First-principles data

1. initially clean buckled-dimer Si(100)-p(2×2) with 13.5 F atoms added per nm², one impact of a neutral 25 eV Ar atom, incident along the normal, on a line that passes 1.99 Å from F 0.9 Å above the top and 1.23 Å from F 0.2 Å below the top, slab at 0 K, at the moment of the greatest force on the projectile: r²SCAN (remark: not checked against measurements; one trajectory, not a mean) potential energy (relative to the slab at rest and the projectile far away) 5.83 eV
2. graphite(0001) surface, one impact of a neutral 14 eV Ar atom, configuration of maximum force on the projectile, approach at 60° from perpendicular, extrapolated incoming path passing two first-layer C atoms at 1.62 and 0.99 Å, target temperature 0 K: r2SCAN+rVV10 on r2SCAN geometries (remark: not checked against measurements; one trajectory, not a mean) potential energy (relative to the slab at rest and the projectile far away) 2.34 eV
3. bare Pt(111), one impact of a neutral 6.8 eV Xe atom, incident at 30° from the normal, on a line that passes 1.00 Å from Pt at the top and 1.90 Å from Pt at the top, slab at 0 K, at the moment of the greatest force on the projectile: PBEsol on r2SCAN geometries (remark: not checked against measurements; one trajectory, not a mean) potential energy (relative to the slab at rest and the projectile far away) 3.19 eV
4. MoS2 (monolayer), one impact of a neutral 5 eV H atom, incident along the normal, on a line that passes 1.44 Å from S at the top and 1.89 Å from S at the top, slab at 0 K, at the moment of the greatest force on the projectile: HSE06 on r2SCAN geometries (remark: not checked against measurements; one trajectory, not a mean) potential energy (relative to the slab at rest and the projectile far away) 0.51 eV
5. adsorbate-free W(100), one impact of a neutral 25 eV He atom, incident along the normal, on a line that passes 1.46 Å from W at the top and 1.59 Å from W at the top, slab at 0 K, at the moment of the greatest force on the projectile: RPBE on r2SCAN geometries (remark: not checked against measurements; one trajectory, not a mean) potential energy (relative to the slab at rest and the projectile far away) 21.54 eV
6. adsorbate-free Cu(111), one impact of a neutral 25 eV H atom, at normal incidence, aiming point 0.1 Å from the highest Cu atom, line of incidence 0.10 Å from surface Cu and 1.36 Å from Cu at a depth of 2.1 Å, substrate at 0 K, when the force on the projectile peaks: PBEsol on r2SCAN geometries (remark: not checked against measurements; the pseudopotentials make the closest collision's repulsion too high; one trajectory, not a mean; leaves out the loss to the electrons, which may be larger) potential energy (relative to the slab at rest and the projectile far away) 24.28 eV
7. adsorbate-free Ru(0001), one impact of a neutral 5 eV O atom, at normal incidence, aiming point 0.1 Å from the highest Ru atom, line of incidence 0.10 Å from surface Ru and 1.48 Å from Ru at a depth of 2.0 Å, substrate at 0 K, when the force on the projectile peaks: RPBE on r2SCAN geometries (remark: not checked against measurements; one trajectory, not a mean) potential energy (relative to the slab at rest and the projectile far away) 4.77 eV
8. clean m-HfO2(-111), one impact of a neutral 25 eV Ar atom, incident along the normal, aimed at a point 0.1 Å from the highest atom, which is O, on a line that passes 0.10 Å from O at the top and 1.82 Å from Hf 0.9 Å below the top, slab at 0 K, at the moment of the greatest force on the projectile: r²SCAN (remark: not checked against measurements; one trajectory, not a mean) potential energy (relative to the slab at rest and the projectile far away) 10.02 eV